DFT results

According to PBEsol, GeSi3 (space group P3m1, #156) (at 2 GPa) (remark: doubtful: two programs disagree under PBEsol) has a c-axis lattice thermal conductivity at 300 K of 47.68 W/(m·K). Measurements on Si0.75Ge0.25 (alloy, amorphous) find a thermal conductivity of 0.76 W/(m K) (298 K, cross-plane, sputtered film).
According to PBEsol, ZnCa2O3 (space group Pnma, #62) has an average volume per atom of 12.3 Å³ per atom.
According to MACE-MPA-0 (machine-learned potential), Lu2Mn3NiGa4 (space group C222) (remark: not the ground state) has a Hill shear modulus of 27.40 GPa, a VRH Young's modulus of 74.36 GPa, a νH of 0.357, a vL (polycrystal) of 3.847 km/s, a speed of sound (shear waves, polycrystal) of 1.813 km/s and a Debye temperature ΘD from the average sound velocity of 236.3 K.
According to r2SCAN, NbCuGe (space group I4/mmm, #139) has a ρph(300 K) in the ab plane of 23.52 uOhm cm, a phonon-limited electrical resistivity ρc at 300 K of 25.87 uOhm cm, a λ of 0.219 and a conduction-electron mean free path at 300 K of 12.15 nm.
According to r²SCAN-L, PbRb2Se2O8 (space group R-3m, #166) has a direction-averaged hole mass mh (harmonic mean) of 3.070 m₀.
At the r²SCAN+D4 level, Zn3HgS3Te (space group R3m, #160) shows an E_form of -0.67 eV per atom.
At the HSE06 level, GeSi2 (space group I41/amd) (-2% uniaxial strain along [100]) shows a calculated Eg (direct) of 1.003 eV.
At the rSCAN level, MoMgN2 (space group P63/mmc, #194) (biaxially strained by -1.5% in the (10-10) plane) shows a strain energy of 8.561 meV atom⁻¹ and a mean in-plane stress (negative in compression) of -9.636 GPa.